beta-gallium oxide (C2/m), Oᵢ–Hf_Ga pair, charge +1, at a 6-fold site of Ga and a 3-fold site of O, C1 symmetry, atom: the defect's O, with 1 O, 1 Ga and 1 Hf as neighbours
functional: PBEsol at r2SCAN's lattice
Einstein frequency along the stiffest axis (all other atoms fixed): 522 cm-1

4H-silicon carbide (P6₃mc), O_C, 4H polytype, charge +1, Cs symmetry, atom: the defect's O, with 3 Si as neighbours
functional: HSE06 at r2SCAN's lattice
Einstein frequency along the stiffest axis (all other atoms fixed): 481 cm-1